Calculated properties

Calculations on NaFeO6Cl (#149) with DFT (PBEsol) yield a magnetic moment of 0.22 μB/atom.
Calculations on MoW2Co (#40) with PBEsol+SOC yield a magnetic moment of 0.32 μB/atom.
Calculations on Fe5Ga (Cmmm) with hybrid DFT (HSE06) yield a magnetic moment of 2.37 μB/atom.
Calculations on PrNiB2 (Amm2) (on the lattice of PrNiC2) with DFT (r2SCAN) yield a magnetic moment of 0.55 μB/atom.
With PBEsol+SOC, we obtain for Ba2SrRuSe6 (#87) a magnetic moment of 0.07 μB/atom.
Calculations on NdNi4Ag (F-43m) with LDA+U (remark: doubtful: the run may have ended in a false, metastable or unconverged electronic or spin state) yield a magnetic moment of 0.28 μB/atom.
Calculations on Cr2Pt4NiPd (#139) with DFT (r2SCAN) yield a magnetic moment of 0.92 μB/atom.
Calculations on MoAu3 (#59) with PBEsol+SOC yield a magnetic moment of 0.19 μB/atom.
Calculations on Fe2CoIr6 (P-31m) with DFT (r2SCAN) yield a magnetic moment of 0.89 μB/atom.
With vdW-DF2, we obtain for VWS2Te2 (P3m1) a magnetic moment of 0.14 μB/atom.
With DFT (r2SCAN), we obtain for MnGa (#198) (at a pressure of 15 GPa) a magnetic moment of 1.48 μB/atom.
With r2SCAN+D3(BJ), we obtain for NaOsF6 (#166) a magnetic moment of 0.38 μB/atom.
Calculations on Sc3CoIn2 (#123) ((110) in-plane biaxial strain of +2.4%) with BEEF-vdW yield a magnetic moment of 0.06 μB/atom.
With DFT (PBEsol), we obtain for NaLaVO4 (#129) (remark: not the ground state) a magnetic moment of 0.10 μB/atom.
Calculations on IrPt5Ni3 (#157) with TASK yield a magnetic moment of 0.63 μB/atom.
With DFT (PBEsol), we obtain for L21 MnPd2In ((001) in-plane biaxial strain of +0.75%) a magnetic moment of 1.04 μB/atom.
With hybrid DFT (HSE06), we obtain for RhAu (#70) a magnetic moment of 0.61 μB/atom.
With HISS, we obtain for Ta2IrCo3 (#166) a magnetic moment of 0.74 μB/atom.
With DFT (r2SCAN), we obtain for MnRu4Ga3 (#166) (remark: not the ground state) a magnetic moment of 0.28 μB/atom.
With DFT (r2SCAN), we obtain for CoCu8 (#139) a magnetic moment of 0.20 μB/atom.
Calculations on CoHgC4N4Se3S (P1) (on the lattice of CdHgC4N4Se3S) with DFT (r2SCAN) yield a magnetic moment of 0.21 μB/atom.
With rVV10+SOC, we obtain for GeV2S4Se2 (#164) a magnetic moment of 0.21 μB/atom.
With hybrid DFT (HSE06), we obtain for Co2Si (#225) ((001) in-plane biaxial strain of -2%) a magnetic moment of 0.80 μB/atom.
Calculations on VPt (#221) (constrained to the VRu lattice) with BLYP yield a magnetic moment of 0.90 μB/atom.